First-principles data

Formula, Space group, Case, Functional, Remark, Result
Na5 Np1 O6, "C2/m, No. 12", "(100)-plane biaxial strain: +2.25%, cell clamped out of plane", DD-RSH-CAM, -, calculated bandgap 5.7 eV
C6 Cl4 O2, "P2_1/c, No. 14", "biaxial ε∥ = +4.5%, (001) plane", HSE06+D3, -, calculated bandgap 2.6 eV
Bi1 H1 Sr1 Zn1, "P3m1, No. 156", -, DFT-r2SCAN, -, lowest Γ-point phonon frequency excluding acoustic modes (imaginary reported as negative) 95.25 cm^-1
Ag1 La1 Si1 Zn2, "Imm2, No. 44", -, vdW-DF-cx, doubtful: it includes the strain energy of another functional's geometry, formation enthalpy -0.4 eV per atom
Mg4 Pt2 Sr1 Y1, "Amm2, No. 38", -, DFT (LDA), doubtful: it includes the strain energy of another functional's geometry, formation enthalpy -0.6 eV per atom
Mg4Se2I3Br, Cm, -, EV93, -, hole effective mass (harmonic mean over directions) 0.643 mₑ
Nb1 O6 Sr2 Ti1, "C2/m, No. 12", -, DFT-HSE06, doubtful: it includes the strain energy of another functional's geometry, formation enthalpy -3.1 eV per atom
Be1 Hg3 S3 Te1, "Amm2, No. 38", -, BEEF-vdW, -, formation enthalpy -0.2 eV per atom
n-decane (C10H22), -, -, mBJ, doubtful, electron effective mass 1.15 mₑ
Cd2 Hg2 Mg1 Te5, "Imm2, No. 44", "biaxial ε∥ = +3%, (001) plane", DFT-PBEsol, -, strain energy 6.815 meV per atom; mean biaxial stress (tension positive) 1.065 GPa
Co1 Fe6 Mn2 Ni3, "P4mm, No. 99", -, DFT-PBEsol, doubtful, calculated bandgap 0.0 eV
vanadium(II) selenide, "Cmcm, No. 63", -, PBEsol+SOC, -, net magnetization 0.0 Bohr magnetons per atom
C1 Ga1 V2, "P6_3/mmc, No. 194", -, DFT-r2SCAN, -, N(E) within ~0.2 eV of EF 0.568 states/eV per atom; arithmetic mean of the Voigt and Reuss shear moduli 132.6 GPa; E_Hill 321.9 GPa; elastic modulus C11 349.4 GPa; elastic modulus C12 77.52 GPa; elastic modulus C13 127.2 GPa
Cl1 Cu2 I5 Na4, "C2/m, No. 12", -, DFT-HSE06, -, average volume per atom 30 Å³ per atom
Cu3N, Pm-3m, -1.6% biaxial strain in the (110) plane, r2SCAN+D3(BJ)-ATM, -, strain energy 3.967 meV per atom; mean biaxial stress (tension positive) -3.004 GPa
Co4 Nb1 Sc3, "P4/mmm, No. 123", -, DFT-r2SCAN, -, calculated density 6.264 g/cc; mean NN distance 2.671 angstrom; length of lattice vector a 3.122 angstrom; c 12.60 angstrom; average Nb-site bond length (8 nearest neighbors) 2.628 angstrom